DFT results

Calculations on AgBa2 [I4/mmm, tetragonal] with HSE06 (remark: doubtful: it includes the strain energy of another functional's geometry) yield an enthalpy of formation of -0.2 eV per atom. With PET-OMAD-S (machine-learned potential), we obtain for Ga3V2Nb [C2/m, monoclinic] an enthalpy of formation of -0.2 eV per atom. Calculations on NiAg3 [P4/mmm] with HSE06 yield an enthalpy of formation of 0.2 eV per atom. With PBEsol, we obtain for ordered RbNaS0.5Te0.5 [P4mm, tetragonal] an enthalpy of formation of -1.0 eV per atom. Calculations on ordered Rb0.5K0.5NaSe0.75S0.25 [I4mm, tetragonal] with PBEsol yield an enthalpy of formation of -1.1 eV per atom. With HSE06, we obtain for PtRuMoNb [Ama2, orthorhombic] an enthalpy of formation of -0.2 eV per atom. With r2SCAN, we obtain for KCsPH [P3m1, trigonal] an enthalpy of formation of -0.4 eV per atom. Calculations on BiSnAu [F-43m, cubic] with MS0 yield an enthalpy of formation of -0.1 eV per atom. With rMS-RPBEl, we obtain for Al3Pd2La [P6/mmm, hexagonal] an enthalpy of formation of -0.9 eV per atom. Calculations on Al4YCd [Immm, orthorhombic] with rVV10 (remark: doubtful: it includes the strain energy of another functional's geometry) yield an enthalpy of formation of -0.2 eV per atom. Calculations on Hg3Sn2Se4Te [R3m] with PET-OMAD-S (machine-learned potential) yield an enthalpy of formation of -0.2 eV per atom. Calculations on AlRh2B2 [I4/mmm, tetragonal] with MACE-MPA-0 (machine-learned potential) yield an enthalpy of formation of -0.4 eV per atom. With vdW-DF-C09, we obtain for Ir9Ti2Hf [P-3m1, trigonal] an enthalpy of formation of -0.8 eV per atom. Calculations on AgHfSc4 [P4/mmm, tetragonal] with HSE06 (remark: doubtful: it includes the strain energy of another functional's geometry) yield an enthalpy of formation of 0.0 eV per atom. With HSE06+D3(BJ), we obtain for TaNb3S8 [R3m] an enthalpy of formation of -1.3 eV per atom. With PET-OMAD-S+D3(BJ) (machine-learned potential), we obtain for YZnNS [R-3m] an enthalpy of formation of -1.0 eV per atom. Calculations on dizirconium carbide [P-31m, trigonal] with rev-vdW-DF2 (remark: doubtful: it includes the strain energy of another functional's geometry) yield an enthalpy of formation of -0.6 eV per atom. Calculations on ordered Sr2Ir2Al0.5Ga0.5Si [I4mm, tetragonal] with TPSS (remark: doubtful: it includes the strain energy of another functional's geometry) yield an enthalpy of formation of -0.6 eV per atom. Calculations on MgSbAs [Pna2_1, orthorhombic] with r2SCAN yield an enthalpy of formation of -0.3 eV per atom. Calculations on Al3CuAuNiZr3 [P-6, hexagonal] with PBEsol yield an enthalpy of formation of -0.6 eV per atom. Calculations on Ga5PAs4 [I-4] with optB88-vdW (remark: doubtful: it includes the strain energy of another functional's geometry) yield an enthalpy of formation of -0.3 eV per atom. Calculations on CaPtGeSi2 [I4mm] with PBEsol yield an enthalpy of formation of -0.7 eV per atom. Calculations on ordered Sr0.5Ca0.5RuP [Imma, orthorhombic] with GAM yield an enthalpy of formation of -0.6 eV per atom. Calculations on Sc2CS [R3m] with PBEsol yield an enthalpy of formation of -1.3 eV per atom.